When substitutional Ge on the Zn site (Ge_Zn) in ZnInGaO4 (IGZO) (No. 160) (ordered model, q = +2, n_def = 1×10²⁰ cm⁻³, without phonon-carrier scattering) is calculated with r²SCAN + T-matrix and Boltzmann transport (remark: this method missed its lab check on dopants that give free carriers; the defect's scattering is probably a little low; the real, disordered material conducts heat much less well), the mean defect scattering rate of 0.5 THz phonons is 0.020 ns⁻¹, the mean defect scattering rate of 1 THz phonons is 0.48 ns⁻¹ and the mean defect scattering rate of 1.5 THz phonons is 4.1 ns⁻¹.
When substitutional La on the In site (La_In) in cubic indium sesquioxide (1 × 10²⁰ cm⁻³ defects in the +2 charge state on C2 indium sites, excluding phonon scattering by free carriers) is calculated with r²SCAN + T-matrix and Boltzmann transport (remark: this method missed its lab check on dopants that give free carriers; the defect's scattering is probably a little low; rough, as an atom is too loosely held to be harmonic), the mean defect scattering rate of 0.5 THz phonons is 1.5 ns⁻¹, the mean defect scattering rate of 1 THz phonons is 62 ns⁻¹, the mean defect scattering rate of 1.5 THz phonons is 160 ns⁻¹, the mean defect scattering rate of 2 THz phonons is 120 ns⁻¹, the mean defect scattering rate of 3 THz phonons is 120 ns⁻¹ and the mean defect scattering rate of 4 THz phonons is 100 ns⁻¹.